| Crystal | Space group | Case | Theory | Remark | Result | experiment |
|---|---|---|---|---|---|---|
| hexagonal Ge2Sb2Te5 | P-3m1 | neutral Ge vacancy, Ge-rich | r2SCAN+rVV10 | - | ΔE<sub>f</sub> 0.50 eV | - |
| CaAs2O6 | P-31m | V on Ca's site | HSE06 | further charges may be stable | charge-state transition level (3+/2+) referenced to the VBM 1.16 eV; charge-state transition level (3+/2+) under the CBM 4.55 eV; charge-state transition level (2+/+) referenced to the VBM 1.73 eV; charge-state transition level (2+/+) under the CBM 3.98 eV; charge-state transition level (+/0) referenced to the VBM 2.91 eV; charge-state transition level (+/0) under the CBM 2.80 eV | - |
| beta-silicon nitride | - | Si on the N site paired with Ge incorporated on the Si sublattice | r2SCAN | Ge_Si–Si_N(+1) can rearrange into a lower defect; the host may rearrange around Ge_Si–Si_N(+1); Ge_Si–Si_N can rearrange into a lower defect | pair binding energy (isolated defects minus complex) for Ge<sub>Si</sub><sup>0</sup> + Si<sub>N</sub><sup>+</sup> → (Ge<sub>Si</sub>–Si<sub>N</sub>)<sup>+</sup> 0.86 eV | - |
| Ag<sub>2</sub>CdSnTe<sub>2</sub>Se<sub>2</sub> | Fmm2 | (111) facet, terminated by half a layer of Cd over Se and, on the other side, terminated by half a layer of Cd over Te | r2SCAN+rVV10 | - | mean specific surface energy 0.44 J m⁻²; azimuthally averaged mean surface stress (tensile > 0) -0.1 N/m | - |
| sapphire (alumina) | - | Ge incorporated on the Al sublattice | r2SCAN | - | metastable charge-state transition level (+/0) referenced to the VBM 5.10 eV; metastable charge-state transition level (0/-) referenced to the VBM 4.53 eV; metastable charge-state transition level (-/2-) referenced to the VBM 6.99 eV | - |
| YAgSn<sub>2</sub>S<sub>4</sub> | P2/m | (100) facet, terminated by half a layer of AgSn over 2 S, from the bulk band edges | HSE06 | - | CBM depth below vacuum 2.97 eV | - |
| Fe(BF<sub>4</sub>)F | C2/c | (100) facet, terminated by F over F and FeBF | r2SCAN+U | - | on-site magnetic moment μ of the outermost Fe atoms 3.38 μB | - |
| 1T-platinum disulfide | P-3m1 | Cl incorporated on the S sublattice, under the most favorable growth conditions for the defect | r2SCAN+rVV10 with HSE06 band edges | - | formation energy at the VBM for charge state +1 0.79 eV; formation energy at the VBM for charge state 0 1.47 eV; formation energy at the VBM for charge state -1 3.03 eV | - |
| InGaO<sub>3</sub> | R-3c | random solid solution | HSE06 | - | calculated band-gap energy (incl. SOC) 3.29 eV; calculated lowest direct bandgap 3.53 eV; calculated bowing constant of the band gap 1.55 eV | undoped InGaO3 (β-Ga2O3 type, C2/m): band gap 3.3 eV (approximate) |
| Mg<sub>4</sub>P<sub>6</sub>ON<sub>12</sub> | I-43m | (211) facet, terminated by half a layer of N over 2 P, from the bulk band edges | r2SCAN | - | valence band maximum below the vacuum level 7.19 eV | - |
| C<sub>14</sub>H<sub>20</sub>Br<sub>3</sub>IN<sub>2</sub> | C2/c | - | r2SCAN+rVV10 | - | E above hull 111 meV atom⁻¹; cohesive energy (E<sub>coh</sub>) 4.42 eV/atom; crystallographic density D<sub>x</sub> 2.02 g/cm3; formation enthalpy with spin-orbit coupling -0.171 eV/atom | - |
| ordered In<sub>0.875</sub>Al<sub>0.125</sub>P | F-43m | P-site vacancy, at (0.88, 0.88, 0.88) on a 16e lattice site | r2SCAN+rVV10 with HSE06 band edges | - | charge-state transition level (+/0) referenced to the VBM 1.05 eV; charge-state transition level (+/0) under the CBM 0.65 eV; charge-state transition level (0/-) referenced to the VBM 1.10 eV; charge-state transition level (0/-) under the CBM 0.60 eV | - |
| CoAuF6 | P-1 | (-212) surface, ending in half a plane of F over half a plane of F and F | r2SCAN+U+rVV10 | - | offset of occupied surface levels above the VB edge 0.23 eV; direction-averaged surface stress (tensile positive) 0.2 N/m | - |
| γ-InSe | R3m | N on Se's site, site 3a at 0 0 0.28, in the growth that favours it most | r2SCAN+rVV10 with HSE06 band edges | - | formation energy at the VBM for charge state 0 2.71 eV; formation energy at the VBM for charge state -1 2.88 eV | - |
| C4H4BrN2NaO3 | C2/c | self-trapped electron | r2SCAN+rVV10 | - | polaron binding energy 0.58 eV; energy level below the conduction band minimum 1.26 eV; energy cost of the lattice distortion 0.68 eV; hopping barrier 0.23 eV | - |
| Co2Ni3Cu | P4/mmm | (001) surface, ending in Cu over Ni | r2SCAN | - | E<sub>vac</sub> − E<sub>F</sub> 4.67 eV | - |